DFT results

Within r2SCAN+rVV10, Sn3Te2Se in P-3m1, No. 164 is found to have an area fraction of {0001} facets in the Wulff shape of 5 %.

Within r2SCAN, Hf2Se in P63/mmc is found to have an area fraction of {0001} facets in the Wulff shape of 27 %.

Within r2SCAN+rVV10, CsBa6TiRu4O18 in P-3m1 (face: (0 0 1)) is found to have an area fraction of {0001} facets in the Wulff shape of 55 %.

2H-CoO2H (face: (0 0 1)) was studied in r2SCAN+rVV10, where its area fraction of {0001} facets in the Wulff shape equals 49 %.

Cd3Zn in P63/mmc (face: (0 0 1)) was studied in r2SCAN+rVV10 (remark: with most of the surface rearranged), where its area fraction of {0001} facets in the Wulff shape equals 33 %.

Ti5Si3C in P6_3/mcm, No. 193 was studied in r2SCAN, where its area fraction of {0001} facets in the Wulff shape equals 1 %.

WC-type ZrSe was studied in r2SCAN, where its area fraction of {0001} facets in the Wulff shape equals 6 %.

Within r2SCAN, TlSbTeO6 in P-31c, No. 163 (face: (0 0 1)) is found to have an area fraction of {0001} facets in the Wulff shape of 62 %.

Within r2SCAN, LiRuTeO6 in P-31c, No. 163 (face: (0 0 1)) is found to have an area fraction of {0001} facets in the Wulff shape of 50 %.

Within r2SCAN, potassium titanium oxide (K2Ti4O9) in P-3c1, No. 165 (face: (0 0 1)) (remark: with most of the surface rearranged) is found to have an area fraction of {0001} facets in the Wulff shape of 42 %.

InHf2GeTe2 in P-3m1 was studied in r2SCAN+rVV10, where its area fraction of {0001} facets in the Wulff shape equals 49 %.

EuGe2-type BaSi2 (face: (0 0 1)) was studied in r2SCAN+rVV10, where its area fraction of {0001} facets in the Wulff shape equals 0.0 %.

CsNa2SrPd6B2 in P6/mmm, No. 191 (face: (0 0 1)) was studied in r2SCAN, where its area fraction of {0001} facets in the Wulff shape equals 55 %.

Within r2SCAN, Sc2Nb2AlC2Br in P63/mmc (face: (0 0 1)) is found to have an area fraction of {0001} facets in the Wulff shape of 81 %.

Within r2SCAN+rVV10, titanium cadmium boride (Ti3Cd2B4) in P-3m1, No. 164 (face: (0 0 1)) is found to have an area fraction of {0001} facets in the Wulff shape of 43 %.

Within r2SCAN, lithium platinum titanium oxide (Li2Pt2Ti2O9) in P-3c1, No. 165 (face: (0 0 1)) is found to have an area fraction of {0001} facets in the Wulff shape of 68 %.